Cu2Zr2GeSiP2 (space group P-4m2) by HSE06 hybrid DFT (remark: doubtful: it includes the strain energy of another functional's geometry) -> energy of formation -0.8 eV per atom
CaMg2Sb2 (space group P-3m1), +1.5% uniaxial strain along [11-20], other dimensions held by BLYP -> energy relative to the unstrained cell 1.594 meV/atom, uniaxial stress, positive in tension 1.113 GPa
PbS2 (space group Pnnm) by PET-OMat-S (machine-learned potential) -> volume 29 Å³ per atom
InMg7 (space group Fm-3m) by SOGGA -> Poisson's ratio (Hill average) 0.258, longitudinal speed of sound in a polycrystal 5.199 km/s, transverse speed of sound in a polycrystal 2.967 km/s, elastic Debye temperature 348.3 K
Al3GaAs3Sb (space group Cm) by PET-OMat-S (machine-learned potential) -> volume 25 Å³ per atom
Ba2KSbO (space group P4/mmm) by HSE06 hybrid DFT -> calculated band gap 0.9 eV
cubic perovskite FeBaO3 by r2SCAN meta-GGA -> density of states within about 0.2 eV of the Fermi level 0.120 states/eV per atom, spin polarisation near the Fermi level 80.95 %, largest spin moment on one atom 3.404 μB
In4NPAs2 (space group R3m) by GGA-PBEsol -> lowest optical phonon at the zone centre (negative if imaginary) 32.86 cm⁻¹
Pb2AgBr5 (space group C2/c), under 0.5 GPa pressure by r2SCAN meta-GGA (remark: without LO-TO splitting) -> top optical phonon 137 cm⁻¹
NbYMg2O6 (space group R3) by GGA-PBEsol (remark: doubtful) -> hole mass (harmonic mean over directions) 3.596 m_e
Al2Ca2Se5 (space group Ima2) by GGA-PBEsol (remark: doubtful) -> hole mass (harmonic mean over directions) 0.522 m_e
Zn3Mg2Se3S2 (space group Cm) by GGA-PBEsol -> mean electron mass 0.16 electron masses
AlMoV2 (space group Ama2) by HSE12+SOC -> density of states within about 0.2 eV of the Fermi level 0.448 states/eV per atom
Ni2PdHfGe2 (space group P4mm), (001) plane strained biaxially by +3% by PET-OMat-S (machine-learned potential) -> volume 15 Å³ per atom
Si4C3Ge (space group P-43m), (001) plane strained biaxially by -3% by MACE-MPA-0 (machine-learned potential) -> volume 12 Å³ per atom
W2Ru2CN (space group Imm2) by mBEEF (remark: doubtful: it includes the strain energy of another functional's geometry) -> energy of formation 0.3 eV per atom
Sn3CdPb2S6 (space group C2/m) by GGA-PBEsol (remark: doubtful: the gap is so narrow that the bands may be inverted) -> mean electron mass 0.15 electron masses
Sc3GaO (space group Pm-3m) by WC -> energy of formation -1.6 eV per atom
Ni2Lu2GeSi (space group P-6m2) by SG4 -> volume 16 Å³ per atom
AlGa3AsSb3 (space group Cm) by DFT-LDA -> volume 26 Å³ per atom
Hf2ScN2 (space group Immm) by GGA-PBEsol (remark: doubtful: two programs disagree under PBEsol) -> energy of formation -1.6 eV per atom
Hg3Ti2Hf (space group P4/mmm) by HSE06 hybrid DFT -> density of states within about 0.2 eV of the Fermi level 0.257 states/eV per atom
Ni4W (space group I4/m), under uniaxial strain of -2.4% in the [110] direction by r2SCAN+SOC -> density of states within about 0.2 eV of the Fermi level 0.882 states/eV per atom
Zn3Cd2Se3TeS (space group Cm) by r2SCAN meta-GGA -> mean electron mass 0.12 electron masses